{"compound": "α-quartz SiO₂(101̄0) with a vicinal silanol density of 7.6 nm⁻²", "system": "etch step (*O)3Si(OH) + HF(g) + H2O(g) → (*O)2SiF(OH) + *OH + H2O(g) (HF breaking the Si-O back bond, with H2O as the proton's relay), 1.31 nm² cell", "method": "HSE06-D3(BJ)//r²SCAN+rVV10 with a CCSD(T) cluster correction", "remark": "r2SCAN+rVV10 missed its lab check on barriers; a higher saddle may lie on the way", "reaction barrier measured from the adsorbed initial state [eV]": 2.12, "barrier height relative to the separated reactants [eV]": 0.93, "transition-state energy relative to the adsorbed products [eV]": 0.99}
{"compound": "Ge(001)-(2×1), bare except at the reaction site", "system": "reaction C3H7* → H* + C3H6(g) (β-hydride elimination; the group's β H atom goes to a surface Ge atom that is two bonds from its site) at the two atoms of one dimer (Ge-C3H7 and Ge-H), 2.56 nm² cell", "method": "rev-vdW-DF2//r²SCAN+rVV10", "remark": "not checked against measurements", "energy barrier [eV]": 1.52, "barrier for the back reaction of the adsorbed products [eV]": 0.48, "overall energy barrier including desorption (largest rise from any state to a later one) [eV]": 1.68}